Simulation summary

Ni-doped Rh Σ5 (310)[001] symmetric tilt grain boundary (fcc) (one impurity atom per 0.91 nm²) was studied in DFT-PBEsol (remark: the same calculation in r2SCAN missed its lab check), where its segregation energy from a substitutional site in bulk Rh (negative if bound) (most stable site) equals -0.22 eV.